First-principles data

According to PBE, CuCo in P3m1 has a DOS within ~0.2 eV of EF of 0.572 states/eV per atom, a mean magnitude of the group velocity on the Fermi surface of 4.517 10⁵ m/s, a spin polarization near EF of -43.60 %, a largest single-site spin moment (m_max) of 1.647 μB, a Drude plasma energy ħω_p averaged over directions of 6.344 eV and an intraband plasma energy for polarisation parallel to the basal plane of 6.718 eV.